DFT results

According to scalar-relativistic r²SCAN, a neutral V atom interacting with a neutral Cs atom in vacuum (lowest-energy electronic state found) has a HOMO level at 0.7 Å separation of -3.57 eV, a HOMO level at 0.8 Å separation of -4.62 eV, a HOMO level at 0.9 Å separation of -4.50 eV, a HOMO level at 1 Å separation of -4.13 eV, a HOMO level at 1.1 Å separation of -3.76 eV and a HOMO level at 1.2 Å separation of -3.41 eV.
At the r²SCAN+rVV10 level, an isolated Mo adatom on Mo(110) with 0.25 ML of Ag substituted into the surface layer (remark: not checked against measurements; the added element's arrangement is assumed) shows a hopping barrier along the easiest diffusion direction of 1.565 eV and an exchange-mechanism migration barrier of the adatom at the surface of 1.478 eV.
According to harmonic transition-state theory on RPBE//rev-vdW-DF2, decomposition of adsorbed SiF₂CH₃ to adsorbed CH₃ and adsorbed SiF₂ on the Ir(111) surface has a log10 of the rate constant of the forward reaction in s⁻¹ at 200 °C of 5.8, a log10 of the rate constant of the forward reaction in s⁻¹ at 300 °C of 6.9, a log10 of the rate constant of the forward reaction in s⁻¹ at 400 °C of 7.7 and a lg(k_rev/s⁻¹) at 300 °C, site-normalised, unit coverages of 5.3.
At the TASK on r²SCAN geometries level, the single-layer Shockley stacking fault, (4,2) in Zhdanov's notation, in the (0001) plane of SiC [P6₃mc] (6H polytype, Zhdanov symbol read towards the Si-terminated face, out-of-plane strain of −3% (compressive), enthalpy at that constant stress, fault-fault separation of 44 Å) (remark: not checked against measurements; a shift away from the gap comes only from the repetition) shows a calculated band-gap shrinkage of 0.245 eV, a ΔE_VBM (E_VBM minus that of the perfect crystal) of -0.010 eV and a CBM shift relative to the perfect crystal of -0.255 eV.
At the B2GP-PLYP-D3(BJ)//ωB97X-D3(BJ) level, the gas-phase dissociative ionization e⁻ + GeMe2F2 → GeMeF2⁺ + CH3 + 2 e⁻ (remark: not checked against measurements) shows a thermodynamic threshold (T = 0 K) of 11.71 eV.
At the transition-state theory on r²SCAN+rVV10 level, the reaction [C4H9S]* + MoCl5 → Cl* + [C4H9S]MoCl4 at a full inhibitor layer of butanethiol (bound by BuSH → C4H9S* + H*; 0.7 per nm²) on dehydrated surface of amorphous SiO₂ bearing strained, exposed Si centers and 1.4 free OH groups per square nanometer (supercell area 1.45 nm², p_gas = 10 Pa) (remark: not checked against measurements; an unconfirmed saddle; one patch of a glass that a learned potential made; the slab has a lower form; with estimated vibrations) shows an Arrhenius activation energy of the reaction from the adsorbed state at 400 °C of 1.05 eV, a log10 of the first-order pre-exponential factor for reaction of the adsorbed species in s⁻¹ at 400 °C of 13.2, a log10 of the rate constant from the adsorbed state in s⁻¹ at 400 °C of 5.3, a decadic logarithm of the reverse reaction rate constant, k in s⁻¹, at 400 °C of 4.7 and a base-10 logarithm of the reactive sticking coefficient, 400 °C of -6.6.
According to RPBE//r²SCAN+rVV10, the reaction HCl(g) → Cl(surface) + 1/2 H2(g) on NiSi(010) (Pnma, b < a and b < c) with 0.9 Cl atoms per nm² adsorbed on the clean surface (1.13 nm² supercell) (remark: not checked against measurements; the starting surface has a lower form) has an avg. reaction energy, zero to current coverage of -1.16 eV.
According to DFT-r2SCAN, a substitutional Ag impurity at the Ti site (AgTi) in Ti₅Si₃ [P6₃/mcm] (lowest-energy inequivalent site) has a local magnetic moment on Ag of 0.0 μ_B, a trace of the relaxation volume tensor of 0.9 Å³, a minimum Ag-Si distance of 2.57 Å and a minimum Ag-Ti distance of 3.09 Å.
At the r²SCAN+rVV10 level, EtSH adsorbed on hydroxylated hexagonal La2O3(0001), with 10.0 OH per nm² (intact molecule, surface coverage 0.83 nm^-2) (remark: not checked against measurements; one of several forms of this termination; the surface is metastable, as it has a lower form; at best metastable, as a reacted form is lower in r2SCAN+rVV10) shows an adsorption energy (negative if bound) of -0.63 eV.
At the DFT-HSE06 level, Fe at a substitutional site (FeSi) in diamond cubic Si (charge +1, spin 3/2, about Cs symmetry, nucleus: Si with 3 Si at 2.32 to 2.37 Å and 1 Fe at 2.39 Å, 2.39 Å from the atom with the most spin, mean of 2 alike) (remark: not fully relaxed; may be spin-contaminated; not a gapped ground state in this method; sensitive to the k-mesh; rough, as it's sensitive to the k-mesh; the isotropic part lacks core polarization) shows a smallest-magnitude principal value of the ²⁹Si hyperfine tensor of 27.6 MHz, an intermediate-magnitude principal value of the ²⁹Si hyperfine tensor of 28.0 MHz and a ²⁹Si principal hyperfine coupling constant of largest magnitude of 49.6 MHz.
At the r²SCAN-D4/SMD//B3LYP-D4 with no outer waters level, the aqueous conversion of [Ti(C2O4)(OH)3(H2O)]⁻ (distorted octahedral, singlet, ligand bound by 2 carboxyl O) to [TiO(C2O4)(OH)(H2O)]⁻ (square pyramidal, singlet, ligand bound by 2 carboxyl O) (balanced by liquid water; ligand, in any protonation state: oxalate) (remark: not checked against measurements) shows a standard free energy change ΔG° at 25 °C of 18.5 kJ/mol.
According to DFT-r2SCAN, a Zn atom (with a share of the trapped electrons; neighbours O at 1.90, 1.98 and 2.20 Å; nearest metal Ga at 2.51 Å; 1.75 Å from the defect) at an O vacancy (charge 0; the missing O was bonded to 1 Ga and 3 Zn; nearest metals Ga at 1.6 Å, Zn at 1.7 Å, Zn at 2.5 Å, Zn at 2.6 Å and Zn at 3.7 Å) in reduced-density amorphous InGaZnO₄ (ρ = 5.24 g cm⁻³) (remark: not checked against measurements; a learned potential made the glass; with the core hole its sign may differ) has a Zn 1s binding energy shift without final-state effects, relative to the Zn average in the defect-free film of 0.40 eV and an initial-state Zn 1s core-level binding energy shift relative to the same atom in the defect-free structure of 0.48 eV.